BaPt4As6 in C2/c, #15; r2SCAN; C44: 41.9 GPa; C55: 48.4 GPa; C66: 93.4 GPa; C15: 3.3 GPa; C25: -2.1 GPa; C35: -6.5 GPa